First-principles data

thiogallate-type CdAl2S4; RPA@r2SCAN; ΔHf: -1.30 eV per atom
tetragonal Ca2AgAl7 [P4mm]; BLYP; volume per atom: 22.1 Å³/atom
monoclinic Sn3Se4TeS [Cm]; N12-SX; calculated lowest direct bandgap: 1.379 eV
rhombohedral TlBiF6 [R-3m]; PET-MAD-S 1.6 (machine-learned potential); volume per atom: 17.6 Å³/atom
Cd6HfO8 [Fm-3m]; SevenNet-0 (machine-learned potential); lowest Γ-point phonon frequency excluding acoustic modes (imaginary reported as negative): 51.30 cm^-1
rhombohedral MgGeN2 [R-3m]; DFT (r2SCAN); lattice contribution to the thermal conductivity normal to the c axis at 300 K: 23.97 W m⁻¹ K⁻¹; c-axis κ_lat at 300 K: 17.51 W m⁻¹ K⁻¹
trigonal Ti3S5Te [P31m]; r2SCAN+rVV10; ΔHf: -1.46 eV per atom
hcp Co [P63/mmc], -1% uniaxial strain along [1-100]; PBEsol+SOC; magnetization M: 1.57 μ_B/atom; vs experimental value: unstrained Co (P63/mmc): saturation moment per atom 1.7 μB (0 K)
CsTcF6 [Fm-3m]; AM05; ΔHf: -2.36 eV per atom
trigonal Nb2TiSiC4 [P3m1], uniaxial strain ε = +2.4% along [11-20]; DFT (r2SCAN) (remark: without LO-TO splitting); ω_max(Γ): 729 cm^-1
orthorhombic PbHgS2 [Pmn2_1], under an applied pressure of 1 GPa; DFT (LDA); calculated band gap: 0.00 eV
hexagonal Rb5NaH6 [P-62m]; DFT-PBEsol; direction-averaged hole mass mh (harmonic mean): 2.256 m0; maximum phonon frequency at Γ (simulation cell): 799.6 cm^-1; energy relative to the composition-weighted average of NaH and RbH in their P63/mmc forms: 25.3 meV per atom; GH: 3.51 GPa; aggregate Young's modulus Y (VRH): 9.68 GPa; ν_VRH: 0.379
cubic RhCu [Pm-3m]; MS-PBEl; ΔHf: 0.16 eV per atom
monoclinic ordered Zn2PbSe2Te0.5S0.5 [Cm]; DFT-PBEsol; lowest Γ-point phonon frequency excluding acoustic modes (imaginary reported as negative): 23.28 cm^-1
TiAs2O6F2 [P-3]; rVV10; volume per atom: 14.3 Å³/atom
monoclinic ordered Sn0.5Ge0.25Si0.25O2 [C2/m]; DFT (r2SCAN) (remark: without LO-TO splitting); ω_max(Γ): 833 cm^-1